{"formula": "underdense amorphous InGaZnO₄ of density 5.53 g/cm³", "case": "O atom (neighbours Zn at 1.85 Å (which has 4 O), In at 2.11 Å (4 O), In at 2.15 Å (6 O); 2.87 Å from the defect) at an O vacancy (charge +1; the missing O was bonded to 2 In and 1 Ga; nearest metals In at 1.9 Å, In at 2.2 Å, Ga at 2.9 Å, Ga at 3.2 Å and Zn at 3.2 Å)", "xc": "HSE06 on r2SCAN geometries", "remark": "not checked against measurements; a learned potential made the glass; this form is never the stable one in HSE06", "isotropic hyperfine interaction constant of the ¹⁷O nucleus [MHz]": -58.7, "smallest-magnitude principal value of the ¹⁷O hyperfine tensor [MHz]": -46.2, "intermediate-magnitude principal component of the oxygen-17 hyperfine interaction [MHz]": -46.5, "largest-magnitude ¹⁷O A-tensor principal component [MHz]": -83.6}
{"formula": "missing O atom near the interface of Al₂O₃ on In₀.₅Ga₀.₅As(001) terminated by cations", "case": "2.0 Å into the amorphous Al2O3 from interface 1, the upper cation-terminated (001) face of In0.5Ga0.5As against Al2O3, total charge +1, reaction: H in the O vacancy → the vacancy + H on a nearby anion", "xc": "r2SCAN meta-GGA", "remark": "one path at one site in one model; the products have a lower arrangement; not checked against measurements", "reverse barrier [eV]": 0.23}
{"formula": "reaction AlCpI* → AlI* + (Cp)* on Al-terminated Al3Ti(110)", "xc": "harmonic transition-state theory on rev-vdW-DF2", "remark": "this method missed its lab check on barriers", "log10(k_1/s⁻¹), forward step, T = 200 °C": 6.9, "log10(k_1/s⁻¹), forward step, T = 300 °C": 7.9, "log10(k_1/s⁻¹), forward step, T = 400 °C": 8.6, "log10 k_b (s⁻¹ per site, unit coverages) at 300 °C": 10.7}
{"formula": "amorphous silicon nitride with excess silicon and 13 at.% incorporated H (SiN:H, simulated as Si₅₂N₅₆H₁₆)", "case": "reaction Si-N + HF → Si-F + H-N of one molecule with one Si-N bond, attack on Si with 3 N and 1 Si neighbours at one 1.75 Å bond chosen for a low-lying transition state, the departing N joined to 3 Si at 113° and 116° to the bond", "xc": "r2SCAN+rVV10", "remark": "the glass is a bond-switching model", "ΔZPE of the pre-reaction complex (vs. free molecule + bare glass) [eV]": 0.06}
{"formula": "PtAl", "sg": "P213", "case": "free-standing 0.8 nm diameter [110] nanowire, 24 atoms per repeat, as Al12Pt12", "xc": "r2SCAN meta-GGA", "average bond length change upon relaxation from the ideal cut [%]": -1.5, "maximum wire width measured from nucleus to nucleus [Å]": 6.8}
{"formula": "CH3C(O)CHCHCHCH adsorbed on Rh(211)", "xc": "r2SCAN+rVV10//rev-vdW-DF2", "remark": "the same calculation in rev-vdW-DF2 missed its lab check; the slab's lower magnetic state isn't used", "reaction energy to form it from the gases CH₄, H₂O and H₂ [eV]": 4.98}
{"formula": "gas-phase ion-pair formation e⁻ + CH2(SiMe3)2 → (CH3)2SiCH2Si(CH3)3⁺ (rearranged) + CH3⁻ + e⁻", "case": "parent molecule: bis(trimethylsilyl)methane", "xc": "ωB97M-V//ωB97X-D3(BJ)", "remark": "not checked against measurements", "0 K thermochemical threshold energy [eV]": 9.50}
{"formula": "TiSi", "sg": "Pnma", "case": "oxygen trapped by the titanium vacancy, O coordinated by 1 Si and 2 Ti, vacancy formation energy included, O referenced to O₂ gas and removed Ti to elemental Ti", "xc": "PBEsol on rescaled r2SCAN geometries", "remark": "not checked against measurements", "E_sol (no ZPE) [eV]": 1.06, "energy of dissolution (r2SCAN ZPVE included) [eV]": 1.08}